Computed values

Calculations on interstitial H in a non-crystalline In-Ga-Zn mixed oxide (In:Ga:Zn = 3:2:1 by moles of metal) (174-atom sample no. 3) with r2SCAN + transition-state theory (remark: a learned potential made the glass; the activation energy is too high, to judge by measurements) yield a base-10 logarithm of the defect diffusivity in cm²/s at 100 °C in the +1 charge state of -18.2.
Calculations on the reaction TiCl4* + SiH3* → TiCl3* + SiH3Cl* on Si/Ti-terminated C54-TiSi2(131) (axes a < b < c) with rev-vdW-DF2 (remark: this method puts whole depositions too far uphill) yield a reaction energy relative to isolated adsorbed species, without coadsorbate interactions of 0.11 eV.
Calculations on the Mg<sub>i</sub> defect in silicon-I (charge +1, spin 1/2, about Td symmetry, nucleus: Si with 4 Si at 2.34 to 2.35 Å, 4.84 Å from the atom with the most spin, mean of 4 alike) with DD-PBE0 on HSE06 geometries (remark: probably depends on the cell's size; sensitive to the k-mesh; the isotropic part lacks core polarization) yield an A<sub>iso</sub>(²⁹Si) of -59.1 MHz and an anisotropic ²⁹Si hyperfine constant b (A∥ = a + 2b) of -2.12 MHz.
Calculations on NH<sub>3</sub>* dissociation into NH<sub>2</sub>* + H* on the Ir(211) surface at an acac coverage of 1.6 nm⁻² (1.82 nm² cell, acac: acetylacetonate) with harmonic transition-state theory on r2SCAN+rVV10//rev-vdW-DF2 (remark: the same calculation in rev-vdW-DF2 missed its lab check on clean surfaces' barriers; the layer rearranges into a lower form than its reference; the layer has a lower arrangement that the search missed; counts from the reactant's rearranged layer; the search may have missed a lower arrangement of the layer) yield a lg(k<sub>fwd</sub>/s⁻¹) at 200 °C of 2.5, a lg(k<sub>fwd</sub>/s⁻¹) at 300 °C of 4.4 and a lg(k<sub>fwd</sub>/s⁻¹) at 400 °C of 5.7.
With HSE06-D3(BJ)//r2SCAN+rVV10, we obtain for the ligand transfer F* + Ga(CH3)3 → CH3* + GaF(CH3)2, which hands CH3 to a top Ga atom (originally bonded to 5 F) on 5-fold site on the GaF<sub>3</sub>(01-12) surface (2.01 nm² cell) (remark: r2SCAN+rVV10 missed its lab check on barriers; a more strongly bound state lies off this path; no saddle was found) an overall activation barrier including product desorption (maximum energy increase from any state to a subsequent one) of 2.14 eV.
Calculations on Al substituting for Mo at the coincidence interface of tetragonal MoSi<sub>2</sub>(110) with Ta-terminated WC-type TaN(0001) (substituting on the most compressed Mo site, one solute atom per 0.71 nm², matched at 4:9 surface cells, rotated by 0.1°, TaN strained by 2.8% and 2.5%) with r²SCAN (remark: not checked against measurements; an idealized interface, with no sites tried inside the TaN) yield a bulk-to-segregation-site energy difference for the solute, substitutional in bulk MoSi<sub>2</sub> as reference (negative = exothermic segregation) of 0.13 eV.
Calculations on a bilayer of WSiGeN4 (N-Si-N-W-N-Ge-N from the bottom) on WSiGeN4 (N-Ge-N-W-N-Si-N from the bottom) midway between AbBcBbA BaAcAaB and AbBcBbA CbBaBbC stacking (sites lettered from the bottom, anions in capitals) with DFT-LDA (remark: not checked against measurements) yield a total energy minus that of the AbBcBbA BaAcAaB stacking of 41.92 meV per unit cell and a vertical distance between the nearest atomic planes of adjacent layers of 3.109 angstrom.
With PBEsol with a finer k-mesh on r2SCAN+rVV10 geometries, we obtain for the short-circuited RuO<sub>2</sub>(100)/Pca2_1-Hf<sub>0.5</sub>Zr<sub>0.5</sub>O<sub>2</sub>(001)/RuO<sub>2</sub>(100) heterostructure with each electrode terminated by its O plane (8 cation planes thick, ordered alloy, rutile RuO2 strained to fit the film, abrupt single-domain model, polarization counted from cubic fluorite, with 1/2 O added and 1/2 H added for each outermost cation at its top interface, at the top electrode) (remark: the same calculation in r2SCAN+rVV10 missed its lab check; sensitive to spin; includes any change in the interface's bonding) a change in the interfacial barrier E<sub>C</sub> − E<sub>F</sub> on ferroelectric switching (P away from minus toward the electrode) of -0.02 eV.
Calculations on a Zn atom (bonded to 5 O; 2.71 Å from the defect) at interstitial H (charge +1; as a hydroxyl; nearest metals Ga at 2.4 Å, Zn at 2.4 Å, Zn at 2.5 Å, Ga at 2.6 Å and Zn at 2.7 Å) in gallium zinc oxide (amorphous, 1 Ga per 5 Zn) with HSE06 on r2SCAN geometries (remark: such values missed their lab check; a learned potential made the glass) yield a ⁶⁷Zn NMR quadrupolar coupling parameter C_Q of -11.5 MHz.
With r2SCAN+rVV10, we obtain for a surface Rh atom (bonded to 9 Rh, and to Mo of the adsorbate; 0.1 Å above the adsorbate-free surface's top heavy atom) beside reacted MoOCl4 (split into Cl2MoO (on Rh) and 2 × Cl (on Rh)) on bare Rh(111) (coverage 1.01 per nm²) (remark: other products may be lower) a minimum bond distance r<sub>min</sub>(Rh–Rh) of 2.66 angstrom, a maximum Rh–Rh bond length of 2.78 angstrom and a r(Rh_surf–Mo_ads) of 2.31 angstrom.
With r²SCAN, we obtain for the Au<sub>Ga</sub> defect in monoclinic gallium oxide (on the Ga site with 6 O neighbours at a mean 2.00 Å, net spin 1 μB at charge -1 and 0 μB at charge -2) (remark: it has rearranged away from the named sites; from an extrapolated curve; such values missed their lab check) an energy released on relaxing charge state -2 from the equilibrium geometry of charge state -1 to its own of 1.68 eV.
Calculations on W on Al's site in InAl3P4 [P-43m] (an ordered alloy, with the pure elements as reservoirs) with rev-vdW-DF2 with HSE06 band edges (remark: not checked against measurements) yield a defect formation energy with E<sub>F</sub> halfway between the VBM and CBM of 3.65 eV and a lowest-formation-energy charge state at midgap of 1 e.